We ran r2SCAN+rVV10 on Y$_4$Se$_3$ in R$\bar{3}$m, #166 and found that its formation energy from the elements is -1.73 eV atom⁻¹. We ran DFT (r2SCAN) on Ti$_5$Nb$_2$Co$_2$Zn in P4/mbm, #127 and found that its atomic volume is 15.8 A^3/atom. When ZnCoPdO$_4$ in Imma, #74 is calculated with hybrid DFT (HSE06), the max. abs. magnetic moment per Co atom (within atomic spheres) is 2.61 Bohr magnetons. We ran r2SCAN+rVV10 on XeNO$_3$F in P2$_1$/c, #14 and found that its formation energy from the elements is -0.22 eV atom⁻¹. When HfZrSi in Fmmm, #69 is calculated with DFT (r2SCAN) (remark: metallic, and in good metals electrons carry most of the heat), the Pugh's ductility index (B/G) is 1.36, the longitudinal sound velocity v$_L$ is 5.64 km/s, the shear-wave speed c$_s$ is 3.44 km/s, the average elastic wave velocity v$_m$ is 3.80 km/s, the Debye temperature is 424 K and the amorphous limit of the lattice thermal conductivity is 0.98 W/(m·K). When Rb2SrBe2H8 in R-3m is calculated with r2SCAN+rVV10 shifted to the HSE06 gap, the refractive index perpendicular to the c axis at 589 nm is 1.78 and the refractive index n in the crystallographic c direction at λ = 589 nm is 1.76. We ran DFT (r2SCAN) on Sc$_6$RuIn$_5$ in Cmmm, #65 and found that its ⟨ε$_2$^inter⟩ (800–2500 nm) is 38. We ran r2SCAN+rVV10 on Na$_4$La$_3$ScTe$_8$ in R$\bar{3}$m, #166 and found that its average QTAIM charge of Na is 0.86 e, its average QTAIM charge of La is 1.74 e, its average QTAIM charge of Sc is 1.74 e and its average QTAIM charge of Te is -1.30 e. We ran r2SCAN+rVV10 on Sr3SbSe4 in I4/mmm and found that its width of the hyperbolic frequency range is 1.82 eV and its ⟨ε$_2$^inter⟩ (800–2500 nm) is 0.33. When AgGaAl$_5$ in P4/mmm, #123 is calculated with DFT (r2SCAN), the NN Ag–Al separation is 2.69 Å and the NN Ga–Al separation is 2.79 Å. We ran DFT (r2SCAN) on K$_2$Mg$_5$Sn$_3$ in I4/mmm, #139 and found that its bulk resistivity times mean free path along the axis where the product is largest is 592 ×10⁻¹⁶ Ω m². When TlScMo$_2$O$_8$ in P$\bar{3}$m1, #164 is calculated with DFT (r2SCAN), the average QTAIM charge of Tl is 0.87 e, the average QTAIM charge of Sc is 2.20 e, the average QTAIM charge of Mo is 2.74 e and the average QTAIM charge of O is -1.07 e.